With r2SCAN, we obtain for C at a Si site of the coincidence interface joining the (110) face of tetragonal MoSi2 to the (110) face of bcc Ta (on the most compressed Si site, 1 solute/1.06 nm², 3:7 surface cells, twisted by 24.7°, Ta strained by 1.4% and -3.1% in plane) (remark: not checked against measurements; an idealized interface, with no sites tried inside the Ta) a segregation energy from substitutional solution in the MoSi2 bulk (negative when the solute is bound) of -0.23 eV.

With r2SCAN, we obtain for Cl substituting for Si at the coincidence interface of tetragonal MoSi2(110) with Ta-terminated WC-type TaN(0001) (substituting on the most compressed Si site, one solute atom per 0.71 nm², matched at 4:9 surface cells, rotated by 0.1°, TaN strained by 2.8% and 2.5%) (remark: not checked against measurements; an idealized interface, with no sites tried inside the TaN) a segregation energy from substitutional solution in the MoSi2 bulk (negative when the solute is bound) of -0.06 eV.

With RPBE, we obtain for Al substituting for Si at the coincidence interface of tetragonal MoSi2(110) with Si-terminated 3C-SiC(111) (one solute atom per 0.71 nm², matched at 4:9 surface cells, rotated by 0.1°, SiC strained by -2% and -2.3%) (remark: not checked against measurements; an idealized interface, with no sites tried inside the SiC) a minimum segregation energy over all sites, relative to a substitutional site in bulk MoSi2 (negative if bound) of -0.05 eV.

Calculations on Al_Si substitutional defect at the coincidence-site interface of tetragonal-phase MoSi2(110) and Ti-terminated TiN(111) (substituting on the most open Si site, one solute atom per 0.71 nm², matched at 4:9 surface cells, rotated by 0.1°, TiN strained by 0.9% and 0.6%) with r2SCAN (remark: not checked against measurements; an idealized interface, with no sites tried inside the TiN) yield a segregation energy from substitutional solution in the MoSi2 bulk (negative when the solute is bound) of 0.06 eV.